First-principles data

At the transition-state theory on rev-vdW-DF2//r2SCAN+rVV10 (no better than guessing on published processes) level, the initial uptake of tricarbonyl(trimethylenemethane)ruthenium after the inhibitor CF3COOH (100 Pa; a layer with a one-molecule gap in each cell wherever it stays) on bare TiN(100) vs. a-SiO2, σ(OH) = 4.1 nm⁻² (at 10 Pa precursor) (remark: this method missed its lab check on sticking probabilities; first steps on ideal surfaces, not a film's selectivity; one patch of a glass that a learned potential made; the limits are for a further step that takes 1 s or no time; the reference surface relaxed to a lower form; the slab has a lower form; this approach missed its lab check on selectivity; uptake on TiN(100) is rough) shows a log₁₀ of uptake rate on TiN(100) over SiO2 (lower limit, 150 °C) of -19.6, a log₁₀ of uptake rate on TiN(100) over SiO2 (lower limit, 250 °C) of -18.4, a log₁₀ of uptake rate on TiN(100) over SiO2 (lower limit, 350 °C) of -17.3, a log10 of the TiN(100)/SiO2 uptake rate ratio, upper limit, at 150 °C of -8.8, a log10 of the TiN(100)/SiO2 uptake rate ratio, upper limit, at 250 °C of -5.1 and a log10 of the TiN(100)/SiO2 uptake rate ratio, upper limit, at 350 °C of -2.4.